Calculated properties

Zr dissolved in Al at 550 °C by PBEsol energies in the five-frequency model → activation energy for solute diffusion 1.91 eV